[optB88-vdW on rev-vdW-DF2 geometries] (111) face of bare copper, ordered monolayer of the carboxylic acid C13H23F3O2 (R-COOH → RCOO* + ½ H2, R = 12,12,12-trifluorododecyl), packing density 3.64 molecules/nm², 1 per supercell (remark: not checked against measurements; noisy by about 0.05 eV): bare-substrate work function = 5.08 eV
[optB88-vdW on rev-vdW-DF2 geometries] bare Mo(110), ordered monolayer of the sulfonic acid C4H10O3S (R-SO3H → RSO3* + ½ H2, R = butyl), 3.58 molecules per nm², 1 per cell (remark: not checked against measurements; noisy by about 0.05 eV): bare-substrate work function = 4.85 eV
[optB88-vdW on rev-vdW-DF2 geometries] bare W(110), ordered monolayer of the phosphonic acid C11H25O3P (R-PO(OH)2 → RPO3H* + ½ H2, R = undecyl), 4.72 molecules per nm², 1 per cell (remark: not checked against measurements; noisy by about 0.05 eV): bare-substrate work function = 5.07 eV
[optB88-vdW on rev-vdW-DF2 geometries] bare Au(111), ordered monolayer of the carboxylic acid C19H38O2 (R-COOH → RCOO* + ½ H2, R = octadecyl), 4.58 molecules per nm², 1 per cell (remark: not checked against measurements; noisy by about 0.05 eV; without the herringbone reconstruction): bare-substrate work function = 5.46 eV